Computed values

- amorphous InGaZnO4 (cooled at 3 K/ps), O atom (bonded to 1 In, 1 Ga and 2 Zn; 3.78 Å from the defect) at interstitial H (charge +1; as a hydroxyl; nearest metals Zn at 2.3 Å, Ga at 2.4 Å, In at 2.5 Å, In at 2.8 Å and Zn at 3.0 Å): r²SCAN (remark: not checked against measurements; a learned potential made the glass; includes a lasting rearrangement of the glass; without the cell's charged background, about 0.2 eV higher per unit of positive charge; with the core hole its sign may differ) initial-state O 1s binding-energy shift (relative to its element's mean in the defect-free film) 0.07 eV, initial-state O 1s binding-energy shift (relative to the same atom without the defect) 0.04 eV